Simulation summary

r2SCAN+rVV10 predicts that LuNaTe2 (R-3m) has a total magnetic moment per atom of 0.0 Bohr magnetons per atom.
r2SCAN+rVV10 gives the BaO3Ta (100) surface (Pm-3m) a vacuum work function of 2.0 eV.
r²SCAN predicts that the AcSi (010) surface (Cmcm) (remark: on (010), next to Ac and Si) has a r2SCAN E_act for surface dissociation of H2 (gas-phase initial state) of 0.15 eV, a r2SCAN H2* dissociation barrier of 0.26 eV and a r2SCAN TS energy for H2 dissociation relative to the gas-phase molecule and clean surface of 0.15 eV.
r2SCAN+rVV10 predicts that Ta2Pt3Se4S4 (Pbam) has a shear modulus of elasticity of 21 GPa and a modulus of elasticity in tension of 52 GPa.
r²SCAN predicts that Sn2Ta4VW2 (I4/mmm) has a ΔH_f of 0.1 eV/atom.
HSE06+D3 predicts that Al2SiTe (I-42d) has a ΔH_f of -0.1 eV/atom.
r2SCAN+rVV10 gives Mg4Sc5In3S16 (P1) a total magnetic moment per atom of 0.0 Bohr magnetons per atom.
r²SCAN gives RbZn3GaS5 (C2/c) a total magnetic moment per atom of 0.0 Bohr magnetons per atom.
r²SCAN gives the Cs3HgInS3Te (10-1) surface (P21/c) an IP of 4.2 eV.
the study of doping limits (r2SCAN+rVV10, against HSE06's band edges) gives ordered Sn0.1Ge0.9 (I-4m2) an n-type doping limit below the CBM of -0.46 eV and an E_F − E_V at the p-type doping limit of -1.45 eV.
r2SCAN+rVV10 gives a neutral Br vacancy in Ba4BrSbTe2 (I4/mmm) (Br-rich) a defect formation enthalpy ΔH_f of 4.4 eV.
r²SCAN predicts that the Hf3MgN4 (001) surface (I4/mmm) has a surface energy per unit area of 1.6 J/m^2.